Simulation summary

compound; space group; functional; result
Cr3Pt4; I4/mmm; r2SCAN; formation energy 0.00 eV per atom
orthorhombic Ta₆CAs₅; Amm2; PET-MAD-S 1.6 (machine-learned potential); lowest optical phonon at the zone centre (negative if imaginary) -62.31 cm⁻¹